Simulation summary

Calculations on the Cu_Te defect (4-fold site) in digallium pentatelluride (I4/m, no. 87) (sublattice concentration 1/20) with r²SCAN yield a calculated energy separation between the highest filled and lowest empty states of 0.124 eV.
With HSE12s, we obtain for KCdBiCl6 (P312) a calculated band gap of 4.96 eV.
With PET-MAD-S 1.6 (machine-learned potential), we obtain for Ge4MoTaTi4Zr2 (I4mm, no. 107) an isotropic shear modulus μ (Hill approximation) of 50.14 GPa, a VRH Young's modulus of 133.7 GPa, a maximum zone-centre phonon frequency ω_max of the modelled cell of 359.4 cm^-1, an energy of mixing ΔE_mix (reference states: ZrTi2TaGe2 and ZrTi2MoGe2, both in space group P4mm) of -1.057 meV/atom, a Poisson's ratio (Hill) of 0.333 and a longitudinal sound velocity v_l (polycrystalline) of 5.098 km/s.
With GGA-PBEsol, we obtain for the (100) Ga2NbTa2 surface (P4/mbm, no. 127) (6.8 Å slab) a density of states N(E) averaged over approximately E_F ± 0.2 eV of 0.828 states/eV per atom.
With HISS, we obtain for Hf3Si2 (P4/mbm, no. 127) a density of states N(E) averaged over approximately E_F ± 0.4 eV of 0.464 states/eV per atom.
Calculations on BaAgSb (P63/mmc) with HSE yield a calculated largest spacing between adjacent energy levels near the Fermi level of 0.541 eV and a calculated energy separation between the highest filled and lowest empty states of 0.541 eV.
Calculations on the (11-20) lithium peroxide surface (P-6m2, no. 187) (4.7 Å slab) with r²SCAN yield a surface formation energy of 1.11 J/m2.
Calculations on a neutral N vacancy (next to 1 Al, 2 Ga and 1 In) in InGa3Al2N6 (P2) (24-atom cell, from the pure elements) with SevenNet-0 (machine-learned potential) yield a defect formation enthalpy ΔH_f of 3.54 eV.
Calculations on HfIrNiPt (Pmmm, no. 47) with r²SCAN yield a unit cell dimension a of 3.814 angstrom, a cell parameter along the b axis of 3.881 angstrom and a length of lattice vector c of 4.001 angstrom.
With GGA-PBEsol, we obtain for the (100) surface of InAl2NP2 (Imm2) (5.6 Å film) a surface formation energy of 1.06 J/m2.
With DFT-LDA, we obtain for P substituting for S (next to 3 Sn) in HfSnS2Se2 (C2/m) (1 in 8) (remark: doubtful) a calculated largest spacing between adjacent energy levels near the Fermi level of 0.444 eV.
Calculations on the (110) surface of RuRh3 (P4/mmm) (7.5 Å film) with r²SCAN yield a surface formation energy of 2.82 J/m2.